DFT results

HfTiN2 (space group P-3m1) by PET-MAD-S 1.6 (machine-learned potential) => V/N 11 A^3/atom
thallium zirconium bromide Tl2ZrBr6 (space group No. 148), freestanding sheet, 3-layer stack by DFT-HSE06 => calculated band gap E_g 3.6 eV
calcium zinc silicide Ca3Zn2Si4 (space group No. 12), (110) surface, film 7.7 angstroms in thickness by DFT (LDA) => workfunction 3.3 eV
Ca3MgIn12 intermetallic (space group No. 123), neutral Va_Ca defect (site 1 of 2), 32-atom supercell by r2SCAN-L => electronic DOS in a window of about ±0.4 eV centered on the Fermi energy 0.505 states/eV per atom
Pb2Sn2SeTe3 (space group C2/m), (100) surface, 21.8 Å film by DFT-r2SCAN => CBM depth below vacuum 4.3 eV
ordered NaBr0.2I0.8 (space group No. 139) by DFT-PBEsol => lowest ω_opt(Γ) (< 0 if imaginary) 25.18 cm⁻¹
potassium sodium indium bromide K2NaInBr4 (space group No. 10), Pb_In defect, substituted fraction x = 1/4 by DFT-HSE06 => ΔE_sub 1.2 eV
B3 BeTe, As_Be defect, substituted fraction x = 1/27 by BLYP (remark: doubtful) => total magnetization of the cell 0.001 Bohr magnetons, highest spin magnetic moment among all atomic sites 0.000 Bohr magnetons
cesium tin chloride Cs2SnCl6 (space group No. 164), neutral Cs_i defect, pure-element reservoirs, 27-atom supercell by DFT-HSE06 => ΔE_f -0.8 eV
Mg3Y3Cu2Ga intermetallic (space group No. 189), (10-10) surface, film 6.4 angstroms in thickness by HISS => workfunction 3.1 eV
HgCd4Se2Te3(010) slab (space group No. 160), film 4.5 angstroms in thickness by HSEsol => CBM depth below vacuum 3.4 eV
indium bismuth telluride InBi2Te4 (space group No. 166), freestanding sheet, 1-layer-thick film by HISS => calculated band gap E_g 0.0 eV
strontium niobium oxide Sr3Nb2O8 (space group No. 166) by DFT-PBEsol => V/N 15 A^3/atom
TaTiNb22 intermetallic (space group No. 12) by DFT-HSE06 => calculated band gap E_g 0.0 eV
2H-CuAlO2 (space group P63/mmc) by DFT-HSE06 => calculated direct band gap 3.951 eV
TiNiAl2 (space group P4/mmm), (110) surface, 10.0 Å film by MS1 => electronic DOS in a window of about ±0.2 eV centered on the Fermi energy 0.723 states/eV per atom